crystal, symmetry, functional, remark, top optical phonon [cm-1]
CaCAs₂, "R3̄m, no. 166", SevenNet-l3i5 (machine-learned potential), doubtful: it relaxed to a cell whose proportions differ from the given one's by over 8%; without LO-TO splitting, 924